With HSE, we obtain for Hf migration by the interstitial mechanism in SiO2 (space group P3221) (α-quartz, charge +2) (remark: The lowest form's or the saddle's largest moves, in the smaller cell and then in HSE06, add up to over 0.8 Å, so HSE06's value is less sure; At the highest saddle the closed shell isn't the lowest electronic state) an E_mig along [0 0 1] of 1.46 eV.
With r2SCAN with HSE06 band edges, we obtain for a Ni atom occupying a Zr lattice site in Sr2Zr3O8 (space group C2/m) (Wyckoff position 4h (0, 0.26, 0.5)) (remark: further charges may be stable) a charge-state transition level (2+/3+) referenced to the VBM of 0.45 eV, a charge-state transition level (2+/3+) under the CBM of 5.06 eV, a charge-state transition level (0/2+) referenced to the VBM of 0.91 eV, a charge-state transition level (0/2+) under the CBM of 4.59 eV, a charge-state transition level (−/0) referenced to the VBM of 2.16 eV and a charge-state transition level (−/0) under the CBM of 3.34 eV.
With r²SCAN, we obtain for the (101) surface of BaMoO4 (space group I41/amd) (ending in O over Mo, O and 2 O) an occupied surface-state energy relative to the VBM of 0.85 eV and a tensile surface stress τ averaged over in-plane directions of 0.1 N/m.
Calculations on a configurationally random alloy of In0.75Mn0.25Pd3 (space group I4/mmm) with r²SCAN yield a ⟨dNN(Mn–Pd)⟩ of 2.79 Å and a ⟨dNN(In–Pd)⟩ of 2.82 Å.
With r2SCAN+U, we obtain for the (001) surface of WMo2O6 (space group P42/mnm) (ending in Mo over 2 O) a surface energy σ of 1.61 J m⁻².
Calculations on a (110)-oriented IrSn2 surface (space group Fm-3m) (outermost layer IrSn2, subsurface IrSn2) with r²SCAN yield a tensile surface stress τ averaged over in-plane directions of 1.8 N/m.
Calculations on Se vacancy in CsAsSe2 (space group Pbca) (site 8c at 0.14 0.03 0.42) with r2SCAN+rVV10 with HSE06 band edges (remark: further charges may be stable) yield a zero-phonon line for electron capture in charge state +1 of 1.48 eV, a dFC (electron capture, initial charge state +1) of 0.27 eV, an average vibrational quantum for electron capture by a centre of charge +1 of 19 meV, a lower bound to the Huang-Rhys S factor for electron capture at a centre in charge state +1 of 14.0, a classical barrier for nonradiative electron capture in the +1 charge state of 1.37 eV and a luminescence peak if a centre of charge +1 captures an electron radiatively of 1.21 eV.
Calculations on Se on Hg's site in BaHgSe2 (space group Pmc21) (site 2b at 0.5 0.35 0.84) with HSE (remark: further charges may be stable) yield a charge-state transition level (+/2+) referenced to the VBM of 0.41 eV, a charge-state transition level (+/2+) under the CBM of 1.16 eV, a charge-state transition level (0/+) referenced to the VBM of 0.63 eV, a charge-state transition level (0/+) under the CBM of 0.94 eV, a charge-state transition level (2−/0) referenced to the VBM of 1.17 eV and a charge-state transition level (2−/0) under the CBM of 0.39 eV.